Computed values

| Compound | Symmetry | Theory | net magnetization [μ_B/atom] |
|---|---|---|---|
| rhombohedral palladium telluride Pd3Te4 | R-3m | optB86b-vdW | 0.00 |